DFT results

Q: What does r²SCAN+rVV10 give for SnHPO<sub>3</sub> (tin(II) phosphite) (Cc, No. 9)?
A: The P 3p PDOS per atom integrated over occupied states is 1.5, the DOS-weighted average of E − E<sub>VBM</sub> over occupied P 3p states is -6.39 eV, the O 2p PDOS per atom integrated over occupied states is 5.0 and the DOS-weighted average of E − E<sub>VBM</sub> over occupied O 2p states is -3.98 eV.

Q: What does r²SCAN+rVV10 shifted to the HSE06 gap give for LiTmIn<sub>2</sub>Cl<sub>6</sub> (P2<sub>1</sub>/c, No. 14)?
A: The refractive index along the b axis at 589 nm is 2.04, the RI at 589 nm (almost normal to the bc plane) is 2.05 and the refractive index n for 589 nm light polarised at 5° to the c axis is 2.05.

Q: What does DFT (r2SCAN) give for Ba<sub>2</sub>ZnAl<sub>2</sub> (Immm, No. 71)?
A: The log-log slope of magnetic moment versus volume is -0.60 and the bulk modulus B is 27.3 GPa.

Task: estimate the DFT (r2SCAN) result for CaYGa3 (Cmcm).
Answer: E<sub>f</sub> -0.68 eV per atom

Task: estimate the DFT (r2SCAN) result for CaInGaSn (Pmmm, No. 47).
Answer: mean atomic volume 24.2 A^3/atom

Q: What does DFT (r2SCAN) give for AgBiZnO<sub>4</sub> (Imma, No. 74)?
A: The reflectance at a wavelength of 450 nm is 11 %, the reflectance at a wavelength of 550 nm is 19 %, the reflectance at a wavelength of 633 nm is 18 % and the reflectance at a wavelength of 650 nm is 19 %.

Task: estimate the hybrid DFT (HSE06) result for Li<sub>2</sub>MnZrS<sub>4</sub> (P2/m, No. 10).
Answer: theoretical band gap E<sub>g</sub> 1.01 eV

Q: What does hybrid DFT (HSE06) give for Rb<sub>6</sub>HgSe<sub>4</sub> (P6<sub>3</sub>mc, No. 186)?
A: The theoretical band gap E<sub>g</sub> is 2.19 eV.